Computed values

monoclinic La4SSe5 in Pm was studied in PET-MAD-S 1.6 (machine-learned potential), where its bulk modulus equals 53 GPa.
Within DFT (PBEsol), monoclinic Al2C3Cr6Ga in C2/m is found to have a bulk modulus of 190 GPa.
Within PET-OMat-S (machine-learned potential), tetragonal AuBaGaSn2 in I4mm is found to have a bulk modulus of 49 GPa.
Within DFT (PBEsol), monoclinic Co3Cu2NiPt6 in C2/m is found to have a bulk modulus of 244 GPa.
trigonal CaCu2ScSn2 in P-3m1 was studied in HSE06 hybrid DFT, where its bulk modulus equals 61 GPa.
Within rigid-ion Morse (force field), cubic GeO8SiZn4 in F-43m is found to have a bulk modulus of 188 GPa.
PtRhSi in F-43m was studied in MACE-MPA-0 (machine-learned potential), where its bulk modulus equals 204 GPa.
monoclinic AlAs2Ga2P in Cm was studied in PET-OMAD-S+D3(BJ) (machine-learned potential), where its bulk modulus equals 76 GPa.
monoclinic AcCs2LaSe4 in P2/m was studied in SevenNet-l3i5 (machine-learned potential), where its bulk modulus equals 27 GPa.
Zn4Se3Te in R3m was studied in DFT-LDA, where its bulk modulus equals 66 GPa.
Within DFT-LDA, cubic IORb3 in Pm-3m is found to have a bulk modulus of 23 GPa.
Within DFT (PBEsol), orthorhombic AlNb4W3 in Pmmm is found to have a bulk modulus of 221 GPa.